1. the reactant complex of the gas-phase ligand exchange NiCl2 + SiH2I2 → NiClI + SiH2ClI, triplet: ωB97X-D3(BJ) ΔS(298 K, 1 bar) relative to separated reactants -141.4 J/(mol K), sum of Hirshfeld charges on the atoms of the first reactant -0.23 e, α minus β electron population on the first reactant's atoms 1.89
2. the reaction Ir(EtCp)(cod)* → Ir(cyclo[CCH2CH2CHCHCH2CH2CH])(EtCp)* + H* on Ir(211) precovered with 7.7 O per nm², 1.82 nm² cell, cod: 1,5-cyclooctadiene: RPBE//rev-vdW-DF2 (remark: the barrier may be too high, as the path starts above the reactants' lowest state) reaction barrier measured from the adsorbed reactant 2.78 eV
3. hexagonal TiRuP in P-62m: RPBE (remark: not checked against measurements; the phonons aren't converged; the lattice has imaginary phonons at 295 K in one or more functionals) (ρ₀λ)_a, constant mean free path 28.9 ×10⁻¹⁶ Ω m², ρ₀λ product along c (constant mean free path approximation) 7.40 ×10⁻¹⁶ Ω m², orientation-averaged ρ₀λ figure of merit in the constant-mean-free-path approximation 14.7 ×10⁻¹⁶ Ω m²
4. Ti(CH3)Cl3 on Si-terminated C54 TiSi2(111) with preadsorbed CH3 (8.8 nm⁻²), 1.36 nm² surface supercell: r2SCAN+rVV10//rev-vdW-DF2 (remark: the same calculation in rev-vdW-DF2 missed its lab check on clean surfaces; the surface itself rearranges; an adsorbed state may be short-lived; it may split as it lands; may include a further rebuilding of the surface) adsorption energy ΔE_ads (exothermic negative) -0.45 eV
5. In cluster of 2 atoms on the Si(111) surface, each top Si site bearing a single CH3, lowest-energy structure found, unreacted with the surface: rev-vdW-DF2 (remark: the same calculation in r2SCAN+rVV10 missed its lab check) Eb/n relative to isolated adatoms (positive = attractive) 0.61 eV, single-atom removal energy, referenced to an isolated adatom on the surface 1.23 eV, average energy per atom needed to remove all atoms of the cluster from the surface to vacuum as free atoms 0.86 eV
6. surface-hydroxylated (0001) α-Al2O3 (areal density of bridging OH = 15.3 nm⁻²), C atom (in a molecule with no bond to the surface; bonded to 3 H and C; one of 12 alike) of intact adsorbed Hf(OtBu)4, θ = 0.73 nm⁻²: PBEsol ΔSCF on r2SCAN+rVV10 geometries (remark: its lab check passed, but had no case like this) EB(C 1s) (adsorbate-free surface E_vac = 0, calibrated to one experimental line) 289.21 eV
7. AlN(10-10) slab with a single H adsorbed on every top-layer N and a single OH on every top-layer Al, band of the antisymmetric C-H stretch of CH3 bonded to N (the higher in wavenumber of 2 such; 5 modes per cell) at the reacting site after the step O-H* + Hf(NMe2)4 → O-Hf(NMe2)3* + HNMe2, 0.9 nm² supercell: r2SCAN+rVV10 (remark: the product may have lower forms) average length of the bonds undergoing the stretching vibration 1.096 Å
8. Mg_6 cluster on monolayer MoTe2, energetically preferred flat adsorption geometry: r2SCAN+rVV10 shortest Mg-Mg internuclear distance in the cluster 2.97 Å, minimum distance to surface Te atoms 2.98 Å, cluster net spin magnetic moment from Hirshfeld analysis 0.0 Bohr magnetons, cluster/support interaction energy with the isolated cluster kept at its adsorbed geometry (positive for attraction) 3.04 eV
9. gas-phase ligand-exchange reaction MoH3Cl + SiH4 → MoH4 + SiH3Cl: ωB97X-D3(BJ) ΔS‡(298 K, 1 bar) from separated reactants on the triplet surface -133.1 J/(mol K), ΔE_ZPE (triplet TS minus separated reactants) 6.9 kJ mol⁻¹
10. bare TiN(100), Ti atom (bonded to 4 F, and to N of the surface) of intact adsorbed TiF4, coverage 0.86 per nm²: r2SCAN+rVV10 interatomic distance between bonded Ti and F atoms 1.94 Å, length of the Ti-N bond to the substrate 1.88 Å, height along the surface normal, measured from the adsorbate-free slab's topmost heavy atom 1.9 Å
11. Ru(dmpd)2* → Ru(CH3C(CH)CHC(CH2)CH3)(dmpd)* + H* on Ru(10-15) at 5.9 CO per nm² precoverage, 1.69 nm² cell, dmpd: 2,4-dimethylpentadienyl: optB88-vdW//rev-vdW-DF2 (remark: the same calculation in rev-vdW-DF2 missed its lab check on clean surfaces' barriers; any barrier to entering the layer is left out) TS energy vs. gas-phase reactant -3.29 eV
12. a-Si3N4 with 4.3 NH2 sites/nm² and 4.3 NH sites/nm², loss peak (mostly the antisymmetric N-H stretch of NH2 bonded to Si) in the infrared difference spectrum (after less before, reacting groups only, field normal to the surface, 20 cm-1 line width) of the step N-H* + HfCl4 → N-HfCl3* + HCl, 1.2 nm² supercell: r2SCAN+rVV10 (remark: not checked against measurements; one small patch, and a learned potential made the glass; the product may have lower forms) infrared (IR) absorption intensity lost per simulation cell, as for one line of the same height 2.6 km/mol
13. monoclinic hafnia, Li_i–Y_Hf pair, net charge 0 e: r2SCAN meta-GGA (remark: such values missed their lab check) O 1s initial-state CLS (binding-energy scale, perfect-crystal reference) of one atom at a distance of 0.4 Å from the defect centre -0.10 eV, O 1s initial-state CLS (binding-energy scale, perfect-crystal reference) of one atom at a distance of 2.5 Å from the defect centre -0.05 eV, O 1s initial-state CLS (binding-energy scale, perfect-crystal reference) of one atom at a distance of 2.6 Å from the defect centre 0.08 eV, O 1s initial-state CLS (binding-energy scale, perfect-crystal reference) of one atom at a distance of 2.8 Å from the defect centre -0.09 eV, O 1s initial-state CLS (binding-energy scale, perfect-crystal reference) of one atom at a distance of 2.9 Å from the defect centre -0.23 eV, O 1s initial-state CLS (binding-energy scale, perfect-crystal reference) of one atom at a distance of 3.0 Å from the defect centre 0.20 eV
14. a-In–Ga–Zn–O with cation ratio In:Ga:Zn = 1:4:1, O atom (neighbours Ga at 1.83 Å (which has 4 O), Ga at 1.97 Å (5 O), In at 2.16 Å (5 O); 3.82 Å from the defect) at an O vacancy (charge 0; the missing O was bonded to 1 Ga and 2 Zn; nearest metals Zn at 1.5 Å, Ga at 1.7 Å, Zn at 1.9 Å, Ga at 3.2 Å and In at 3.6 Å): LAK with a full core hole on r2SCAN geometries (remark: such values missed their lab check; a learned potential made the glass; includes a lasting rearrangement of the glass) change in oxygen K-edge X-ray absorption onset energy from that of the same atom without the defect -0.60 eV, O K-edge absorption centroid shift relative to the same atom without the defect -0.18 eV
15. amorphous InGaZnO4 cooled from the melt at 3 K/ps, O atom (bonded to 2 Ga and 1 Zn at 1.81 to 2.01 Å), quenched, defect-free, sample ID 6: r2SCAN with semicore states (remark: such values missed their lab check; a learned potential made the glass) ¹⁷O quadrupole coupling constant (C_Q) 5.20 MHz
16. AlSb:S (F-43m, [S] = 1.1×10²¹ cm⁻³, 6.25% of the Sb sublattice), ordered neutral dopants, r2SCAN+rVV10 lattice parameters of the pristine host, spin-orbit coupling neglected: HSE06 on r2SCAN geometries (remark: not checked against measurements; its carriers are neither clearly free nor bound; the conduction band edge is ill-defined) E(lowest split CBM level, doped) − E_CBM(undoped) -0.216 eV, spectral weight of the lowest level of the split conduction band edge 45 %, doping-induced energy shift of the second level from the bottom of the split CB edge manifold 0.049 eV, spectral weight carried by the second-lowest level arising from the conduction-band-edge splitting 48 %